{"formula": "F/α-cristobalite SiO₂(101) at a coverage of 4.9 nm⁻²", "case": "etch step (*O)3SiF + HF(g) + H2O(g) → (*O)2SiF2 + *OH + H2O(g) (HF breaking the Si-O back bond, with H2O as the proton's relay), 1.63 nm² supercell", "xc": "rev-vdW-DF2//r²SCAN+rVV10", "remark": "r2SCAN+rVV10 missed its lab check on barriers; a better way to the gas may need less; a lower path may exist", "overall Ea (max. rise from any state to a later one, incl. desorption) [eV]": 1.04}
{"formula": "free-standing HfO₂ slab (parent phase: monoclinic P21/c, orientation: (1̄01), cation layers: 8)", "case": "after adsorption of 2 H₂O per 35 Å² on each of the two surfaces", "xc": "one-shot HSE06 on r²SCAN+rVV10 orbitals and geometries", "remark": "not checked against measurements; sensitive to the arrangement of H", "change in ionization potential relative to the bare film (from the bulk VBM, averaged over both surfaces) [eV]": -0.49}